DFT results

Within PBEsol, tetragonal CsReS4 (I41/amd, No. 141) is found to have a hole mass (harmonic mean over directions) of 0.856 m_e.